| formula | symmetry | method | formation energy [eV per atom] |
|---|---|---|---|
| lanthanum scandium selenide (LaSc₂Se₄) | Cmcm, #63 | DFT (r2SCAN) | -2.1 |
| Ce-Ru-Al compound Ce₂RuAl | P6₃cm, #185 | DFT (r2SCAN) | -0.5 |
| Sc-Ru-Zn compound Sc₃RuZn₈ | R3m, #160 | DFT (r2SCAN) | -0.4 |
| Mg-Ni-Ir compound MgNiIr₂ | Cm, #8 | DFT (r2SCAN) | -0.1 |
| C₈H₁₂O₂ | P2₁, #4 | r2SCAN+rVV10 | -0.3 |
| rubidium rhenium fluoride (Rb₂ReF₆) | P3̄m1, #164 | DFT (r2SCAN) | -2.8 |
| magnesium platinum germanide (Mg₃Pt₁₂Ge) | P4/mmm, #123 | DFT (r2SCAN) | -0.5 |
| Sr2LaRuO6 | C2/m | DFT (r2SCAN) | -2.6 |
| Rb7SmFe6O2(PO4)8 | P-1 | r2SCAN+U | -2.4 |
| Sc-Hf-Zn-Al compound ScHfZnAl | F4̄3m, #216 | DFT (r2SCAN) | -0.3 |
| ZrPo | P6₃/mmc, #194 | DFT (r2SCAN) | -0.5 |
| Li5Cu3O6 | P1 | DFT (r2SCAN) | -1.5 |
| CdTh2N2Se2 | P42/nmc | DFT (r2SCAN) | -1.8 |
| Mg-Pt-Ga compound MgPt₂Ga | P4/mmm, #123 | DFT (r2SCAN) | -0.8 |
| C₃H₅N₃O₄S | P1̄, #2 | r2SCAN+rVV10 | -0.5 |
| La2Co3Si | R-3m | DFT (r2SCAN) | -0.1 |